DFT-HSE06 gives MoTi$_{3}$C$_{2}$Si$_{2}$ (Pmm2) a DOS within ~0.2 eV of E$_{F}$ of 0.340 states/eV per atom.

DFT-PBEsol predicts that Sr$_{2}$PdAgN (P4/mmm) has a DOS within ~0.2 eV of E$_{F}$ of 0.473 states/eV per atom, an isotropic shear modulus μ (Hill approximation) of 32.46 GPa, a VRH Young's modulus of 83.48 GPa, a second-order elastic constant C$_{11}$ of 107.5 GPa, a second-order elastic constant C$_{12}$ of 18.19 GPa and a second-order elastic constant C$_{13}$ of 43.83 GPa.